DFT results

| Crystal | Symmetry | Method | Result |
|---|---|---|---|
| barium uranium titanium oxide BaUTiO6 | P21/c | r2SCAN+U | total magnetic moment per atom 0.00 μ_B/atom |
| V-phase AlSc2Si2 | - | DFT-PBE | average volume per atom 17.5 Å³ per atom |